| Compound | Case | Functional | Remark | Result |
|---|---|---|---|---|
| gas-phase reaction In(iPr)Cl2 → InHCl2 + propene | - | ωB97M-V//PBE0-D3(BJ) | not checked against measurements | one-step enthalpic barrier at 298 K 203.9 kJ/mol; Gibbs free energy of activation at 298 K and 1 bar (one step) 206 kJ/mol; Gibbs free energy of activation at 500 K and 1 bar (one step) 208 kJ/mol; Gibbs free energy of activation at 700 K and 1 bar (one step) 208 kJ/mol |
| gas-phase reaction Cr(acac)3 + H2O → Cr(OH)(acac)2 + Hacac | acac: acetylacetonato | ωB97M(2)//PBE0-D3(BJ) | not checked against measurements; the saddle lies below the separated products; the barrier from the reactants' complex may be much higher | enthalpy of activation at 298 K (one step, relative to separated reactants) 95.5 kJ/mol |
| bimolecular gas-phase exchange TaBr5 + SiCl4 → TaBr4Cl + SiBrCl3 | - | ωB97M-V//ωB97X-D3(BJ) | not checked against measurements | 298 K activation enthalpy for the singlet channel measured from the separated-reactant asymptote 90.4 kJ/mol |
| the gas-phase abstraction Sc(MeCp)3 + H → Sc(cyclo[C(CH2)CHCHCHCH])(MeCp)2 + H2 | - | PBE0-D3(BJ)//ωB97X-D3(BJ) | the same calculation in ωB97M-V missed its lab check on activation energies | Δ‡H at 298 K (doublet PES, referenced to separated reactants) 8.0 kJ/mol |
| gas-phase reaction MgCp2 + H2O → MgCp(OH) + CpH | - | CCSD(T)//PBE0-D3(BJ) | not checked against measurements; the saddle lies below the separated products; the barrier from the reactants' complex may be much higher | enthalpy of activation at 298 K (one step, relative to separated reactants) 27.4 kJ/mol |
| gas-phase reaction S(OMe)2 → SH(OMe) + HCHO | - | ωB97M-V//PBE0-D3(BJ) | not checked against measurements; spin-contaminated | one-step enthalpic barrier at 298 K 345.7 kJ/mol; Gibbs free energy of activation at 298 K and 1 bar (one step) 345 kJ/mol; Gibbs free energy of activation at 500 K and 1 bar (one step) 345 kJ/mol; Gibbs free energy of activation at 700 K and 1 bar (one step) 346 kJ/mol |
| the gas-phase reaction In(OtBu)3 → In(OH)(OtBu)2 + Me2C=CH2 | - | ωB97M(2)//PBE0-D3(BJ) | not checked against measurements | one-step enthalpic barrier at 298 K 247.2 kJ/mol |
| gas-phase reaction BH2(vinyl) → BH3 + C2H2 | - | r2SCAN-D4//ωB97M-V | not checked against measurements; the saddle lies below the separated products | one-step enthalpic barrier at 298 K 161.9 kJ/mol |
| bimolecular gas-phase exchange ReF6 + Al(CH3)3 → Re(CH3)F5 + Al(CH3)2F | - | r2SCAN-D4//ωB97X-D3(BJ) | not checked against measurements; strong spin-orbit coupling is left out | Δ‡H at 298 K (doublet PES, referenced to separated reactants) 3.1 kJ/mol |
| bimolecular gas-phase exchange MoF6 + BH3 → MoHF5 + BH2F | - | PW6B95-D3(BJ)//ωB97X-D3(BJ) | not checked against measurements | 298 K activation enthalpy for the singlet channel measured from the separated-reactant asymptote 18.7 kJ/mol |
| the gas-phase protolysis IrCp(CO)2 + HI → IrI(CO)2 + CpH | - | r2SCAN-D4//ωB97X-D3(BJ) | the same calculation in ωB97M-V missed its lab check on activation energies | 298 K activation enthalpy for the singlet channel measured from the separated-reactant asymptote 86.6 kJ/mol |
| gas-phase reaction ZrCl3(NMe2) → ZrHCl3 + MeN=CH2 | - | PBE0-D3(BJ) | not checked against measurements; the saddle lies below the separated products | one-step enthalpic barrier at 298 K 191.6 kJ/mol; ΔS^‡ for one step at 298 K, 1 bar -6 J/(mol K) |